Calculated properties

| formula | space group | functional | result |
|---|---|---|---|
| tetragonal La₂Cu₆P₅ | I4/mmm, No. 139 | r²SCAN | mean Bader effective charge QB of La 1.63 e; mean Bader effective charge QB of Cu 0.26 e; mean Bader effective charge QB of P -0.96 e |
| tetragonal YCoRuB₂ | I4̄m2, No. 119 | r²SCAN | mean Bader effective charge QB of Y 1.80 e; mean Bader effective charge QB of Co -0.17 e; mean Bader effective charge QB of Ru -0.61 e; mean Bader effective charge QB of B -0.51 e |
| hexagonal CePt₂Zn | P6₃/mmc, No. 194 | r²SCAN | mean Bader effective charge QB of Ce 1.64 e; mean Bader effective charge QB of Pt -1.03 e; mean Bader effective charge QB of Zn 0.42 e |
| hexagonal CaPdAs | P6₃/mmc, No. 194 | r²SCAN | mean Bader effective charge QB of Ca 1.46 e; mean Bader effective charge QB of Pd -0.65 e; mean Bader effective charge QB of As -0.82 e |
| triclinic C₁₉H₁₄Au₂Cl₂NP | P1̄, No. 2 | r2SCAN+rVV10 | mean Bader effective charge QB of N -1.57 e; mean Bader effective charge QB of H 0.07 e; mean Bader effective charge QB of Au 0.22 e; mean Bader effective charge QB of C -0.05 e; mean Bader effective charge QB of P 2.09 e; mean Bader effective charge QB of Cl -0.55 e |
| tetragonal CaPd₄P₃ | P4/mmm, No. 123 | r²SCAN | mean Bader effective charge QB of Ca 1.42 e; mean Bader effective charge QB of Pd -0.12 e; mean Bader effective charge QB of P -0.32 e |
| monoclinic Cd₂Mn₃O₈ | C2/m, No. 12 | r2SCAN+U | mean Bader effective charge QB of Cd 1.40 e; mean Bader effective charge QB of Mn 2.00 e; mean Bader effective charge QB of O -1.10 e |
| monoclinic Ni₂Pd₄Cu₃ | C2/m, No. 12 | r²SCAN | mean Bader effective charge QB of Ni 0.18 e; mean Bader effective charge QB of Pd -0.25 e; mean Bader effective charge QB of Cu 0.21 e |
| Cs2AmBr5 | Pnma | r2SCAN+rVV10 | mean Bader effective charge QB of Cs 0.86 e; mean Bader effective charge QB of Am 1.86 e; mean Bader effective charge QB of Br -0.72 e |
| monoclinic BaSrCaAu₂ | C2/m, No. 12 | r²SCAN | mean Bader effective charge QB of Ba 1.09 e; mean Bader effective charge QB of Sr 1.16 e; mean Bader effective charge QB of Ca 1.31 e; mean Bader effective charge QB of Au -1.78 e |
| trigonal PdPt₃Cu₂ | P3̄m1, No. 164 | r²SCAN | mean Bader effective charge QB of Pd 0.09 e; mean Bader effective charge QB of Pt -0.26 e; mean Bader effective charge QB of Cu 0.35 e |
| cubic GaTi₄Te₈ | F4̄3m, No. 216 | r2SCAN+rVV10 | mean Bader effective charge QB of Ga 0.67 e; mean Bader effective charge QB of Ti 1.45 e; mean Bader effective charge QB of Te -0.81 e |
| tetragonal MgRhAl₅ | P4/mmm, No. 123 | r²SCAN | mean Bader effective charge QB of Mg 1.60 e; mean Bader effective charge QB of Rh -4.38 e; mean Bader effective charge QB of Al 0.56 e |
| Ca2V2O7 | C2/m | r²SCAN | mean Bader effective charge QB of Ca 1.65 e; mean Bader effective charge QB of V 2.29 e; mean Bader effective charge QB of O -1.13 e |
| monoclinic Sn₄PTe₂Se | P2/m, No. 10 | r2SCAN+rVV10 | mean Bader effective charge QB of Sn 0.78 e; mean Bader effective charge QB of P -0.96 e; mean Bader effective charge QB of Te -0.65 e; mean Bader effective charge QB of Se -0.87 e |
| Mn2CoPt5 | Pbam | r²SCAN | mean Bader effective charge QB of Mn 1.07 e; mean Bader effective charge QB of Co 0.54 e; mean Bader effective charge QB of Pt -0.54 e |
| orthorhombic Ra₂AgO₃ | Immm, No. 71 | r²SCAN | mean Bader effective charge QB of Ag 0.71 e; mean Bader effective charge QB of Ra 1.56 e; mean Bader effective charge QB of O -1.28 e |
| tetragonal La₂Cu₃Zn₄Al | P4̄m2, No. 115 | r²SCAN | mean Bader effective charge QB of La 1.50 e; mean Bader effective charge QB of Cu -0.59 e; mean Bader effective charge QB of Zn -0.51 e; mean Bader effective charge QB of Al 0.81 e |
| Ac2PuO6 | Pnnm | r2SCAN+U | mean Bader effective charge QB of Ac 2.32 e; mean Bader effective charge QB of Pu 2.65 e; mean Bader effective charge QB of O -1.22 e |
| ScWC2 | R-3m | r²SCAN | mean Bader effective charge QB of Sc 1.71 e; mean Bader effective charge QB of W 1.80 e; mean Bader effective charge QB of C -1.76 e |
| HoIn | Pm-3m | r²SCAN | mean Bader effective charge QB of Ho 1.27 e; mean Bader effective charge QB of In -1.27 e |
| tetragonal Ca₂NiRuGe₂ | P4̄m2, No. 115 | r²SCAN | mean Bader effective charge QB of Ca 1.32 e; mean Bader effective charge QB of Ni -0.29 e; mean Bader effective charge QB of Ru -0.66 e; mean Bader effective charge QB of Ge -0.84 e |
| Ti4NbRu5 | P4/mmm | r²SCAN | mean Bader effective charge QB of Ti 1.45 e; mean Bader effective charge QB of Nb 1.13 e; mean Bader effective charge QB of Ru -1.39 e |
| hexagonal Ta₂MoB₆ | P6/mmm, No. 191 | r²SCAN | mean Bader effective charge QB of Ta 1.57 e; mean Bader effective charge QB of Mo 0.93 e; mean Bader effective charge QB of B -0.68 e |